Mo6NbTa2W3 [Immm, #71], (011) surface plane, terminated by half a layer of Nb, with Mo beneath by r2SCAN → surface relaxation Δz of the outer Nb atoms (relative to the slab center, outward positive) -0.20 Å
As2Se3 [C2/m, #12], (201) surface plane, Se-terminated, with Se and As beneath, from the bulk band edges by HSE06 → ionization potential 5.49 eV
MgSn2O3 [Pnma], interstitial Mg, in the growth that favours it most by r2SCAN with HSE06 band edges (remark: further charges may be stable) → defect formation energy E^f for a mid-gap Fermi level 3.87 eV
F6PdZn [R-3, #148], (0001) surface plane, terminated by half a layer of Zn, with 3 F beneath by r2SCAN → filled surface-state position with respect to the VB maximum 0.97 eV, half the trace of the surface stress tensor (tensile positive) -1.1 N/m
N2Sr2Zn [I4/mmm, #139], La-on-Sr substitution, in the growth limit that most favours this defect by r2SCAN with HSE06 band edges (remark: further charges may be stable) → defect formation energy at the valence band maximum (q = +1) -1.06 eV
GaN, complex formed by a Ge-on-Ga substitution and a Zn-on-Ga substitution by HSE06 → association energy ((Ge(Ga)-Zn(Ga))⁰ formed from Ge(Ga)¹⁺ + Zn(Ga)¹⁻, energy released on pairing) 0.52 eV
scheelite-type LuO4V, native vanadium interstitial, in the growth limit that most favours this defect by r2SCAN with HSE06 band edges → defect formation energy at the valence band maximum (q = +5) -8.56 eV, defect formation energy at the valence band maximum (q = +4) -7.45 eV, defect formation energy at the valence band maximum (q = +3) -6.04 eV, defect formation energy at the valence band maximum (q = +2) -3.93 eV, defect formation energy at the valence band maximum (q = +1) -1.23 eV, defect formation energy at the valence band maximum (q = 0) 1.87 eV
S4Sc2Sr [Pnma, #62], Sc vacancy, 4c site (0.06, 0.25, 0.39), most favorable growth conditions for this defect by r2SCAN with HSE06 band edges (remark: further charges may be stable) → defect formation energy at the valence band maximum (q = +3) 1.74 eV, defect formation energy at the valence band maximum (q = +2) 1.93 eV, defect formation energy at the valence band maximum (q = +1) 1.99 eV, defect formation energy at the valence band maximum (q = 0) 3.15 eV, defect formation energy at the valence band maximum (q = -1) 3.39 eV, defect formation energy at the valence band maximum (q = -3) 5.45 eV
pyrite-type O2Sn, native O interstitial by r2SCAN with HSE06 band edges → E(1+/0) - E_VBM 1.32 eV, E_CBM - E(1+/0) 1.25 eV
CuPt-ordered InGaP2 [R3m], C on P's site, site 3a at 0 0 0.62 by HSE06 → E(0/1-) - E_VBM 0.04 eV, E_CBM - E(0/1-) 1.45 eV
BaSi(PO4)2 [C2/m], F on O's site, site 4i at 0.32 0 0.88 by HSE06 (remark: further charges may be stable) → E(1+/1-) - E_VBM 4.27 eV, E_CBM - E(1+/1-) 3.12 eV
IrNb2S6 [C2/m, #12] by r2SCAN+rVV10 → distance between the nearest iridium and sulfur atoms 2.32 Å, distance between the nearest niobium and sulfur atoms 2.47 Å
Bi2O9W2 [Pbcn, #60], Bi antisite on the W site by r2SCAN with HSE06 band edges → unpaired electron number in the q = +2 state 1, unpaired electron number in the q = +1 state 0.00, unpaired electron number in the q = 0 state 1, unpaired electron number in the q = -1 state 0.00
Te4VZr [P2/m, #10] by r2SCAN+rVV10 → vertical distance between the top and bottom atoms of a layer 3.62 Å, bulk layer spacing d 6.63 Å, minimum interatomic separation between neighbouring layers 3.84 Å
AgAs2Ga3Se2 [P-4m2, #115], Si-on-Ga substitution, 1d position, fractional coordinates 0, 0, 0.5, optimal growth conditions for forming this defect by r2SCAN with HSE06 band edges → defect formation energy E^f for a mid-gap Fermi level 0.33 eV
Cu2HgSiSeS3 [Pmn2_1, #31], random solid solution by HSE06 → calculated bandgap bowing coefficient b 0.07 eV